Simulation summary

Task: estimate the RPBE against the same mixture relaxed again result for orthorhombic LaSn2 [Cmmm, No. 65] (compare: mixture).
Answer: energy above the competing-phase mixture (RPBE) 9 meV per atom